{"compound": "RbTlSn2Cl6", "space_group": "R3", "method": "HSE06 hybrid DFT", "bulk elastic modulus [GPa]": 4}
{"compound": "AgTaS3", "space_group": "#63", "method": "DFT (PBEsol)", "bulk elastic modulus [GPa]": 97}
{"compound": "Sc2S2Se", "space_group": "#166", "method": "rVV10", "bulk elastic modulus [GPa]": 40}
{"compound": "VS2IBr", "space_group": "P-1", "method": "MACE-MPA-0+D3(BJ) (machine-learned potential)", "remark": "doubtful: it relaxed to a cell whose proportions differ from the given one's by over 8%", "bulk elastic modulus [GPa]": 25}
{"compound": "BaGd2O3", "space_group": "C2/m", "method": "DFT (PBEsol)", "bulk elastic modulus [GPa]": 117}
{"compound": "Ba2Hg3Ga", "space_group": "Pmm2", "method": "DFT (PBEsol)", "bulk elastic modulus [GPa]": 30}
{"compound": "LiAgPb2Cl6", "space_group": "R3", "method": "MACE-MPA-0 (machine-learned potential)", "bulk elastic modulus [GPa]": 22}
{"compound": "GaSc2AlN4", "space_group": "#47", "method": "HSE06 hybrid DFT", "bulk elastic modulus [GPa]": 228}
{"compound": "TaMoCN", "space_group": "#25", "method": "PET-OMat-S (machine-learned potential)", "bulk elastic modulus [GPa]": 344}
{"compound": "CoPt5Cu6", "space_group": "#189", "method": "MACE-MPA-0 (machine-learned potential)", "bulk elastic modulus [GPa]": 184}
{"compound": "CsK2RbAu2P2", "space_group": "#6", "method": "DFT (PBEsol)", "bulk elastic modulus [GPa]": 22}
{"compound": "LiInP", "space_group": "#164", "method": "DFT (PBEsol)", "bulk elastic modulus [GPa]": 51}
{"compound": "Ti3Mo2Ni", "space_group": "#123", "method": "PET-OMat-S (machine-learned potential)", "bulk elastic modulus [GPa]": 159}
{"compound": "Co2SnPb3", "space_group": "#42", "method": "DFT-LDA", "bulk elastic modulus [GPa]": 101}
{"compound": "NbPt", "space_group": "#123", "method": "DFT (PBEsol)", "bulk elastic modulus [GPa]": 256}
{"compound": "Sr2Sb2O2S3", "space_group": "#12", "method": "DFT (PBEsol)", "bulk elastic modulus [GPa]": 49}
{"compound": "TiIrCoAl", "space_group": "#216", "method": "HSE06 hybrid DFT", "bulk elastic modulus [GPa]": 200}
{"compound": "Li7O2Cl3", "space_group": "#139", "method": "MACE-MPA-0 (machine-learned potential)", "bulk elastic modulus [GPa]": 50}
{"compound": "HfTiS3Se", "space_group": "Cm", "method": "rVV10", "remark": "doubtful: it relaxed to a cell whose proportions differ from the given one's by over 8%", "bulk elastic modulus [GPa]": 39}
{"compound": "Cs2SrZn2S4", "space_group": "#12", "method": "PET-OMAD-S+D3(BJ) (machine-learned potential)", "bulk elastic modulus [GPa]": 35}
{"compound": "YAuOS", "space_group": "#67", "method": "MACE-MPA-0+D3(BJ) (machine-learned potential)", "bulk elastic modulus [GPa]": 90}
{"compound": "SrSn5Te6", "space_group": "#12", "method": "DFT (PBEsol)", "bulk elastic modulus [GPa]": 44}
{"compound": "Ga5AlP2As4", "space_group": "#146", "method": "GAM", "bulk elastic modulus [GPa]": 62}
{"compound": "CdZn3S2Te2", "space_group": "#160", "method": "Stillinger-Weber (force field)", "bulk elastic modulus [GPa]": 86}
{"compound": "BaSrZnMoO6", "space_group": "F-43m", "method": "DFT (PBEsol)", "bulk elastic modulus [GPa]": 146}
{"compound": "Ta3Nb3CN2", "space_group": "#156", "method": "PET-OMAD-S (machine-learned potential)", "bulk elastic modulus [GPa]": 235}
{"compound": "Mg6ZnO7", "space_group": "#166", "method": "PET-OMat-S (machine-learned potential)", "bulk elastic modulus [GPa]": 154}
{"compound": "VWCN", "space_group": "#31", "method": "PET-OMAD-S (machine-learned potential)", "bulk elastic modulus [GPa]": 337}
{"compound": "MgGa2Se4", "space_group": "R-3m", "method": "rev-vdW-DF2", "bulk elastic modulus [GPa]": 34}
{"compound": "ordered NbW0.5Mo0.5", "space_group": "#225", "method": "DFT (PBEsol)", "bulk elastic modulus [GPa]": 242}
{"compound": "AlIn3O4F4", "space_group": "#156", "method": "DFT (PBEsol)", "bulk elastic modulus [GPa]": 118}
{"compound": "Y2HfTi3Ir4", "space_group": "#21", "method": "DFT (PBEsol)", "bulk elastic modulus [GPa]": 155}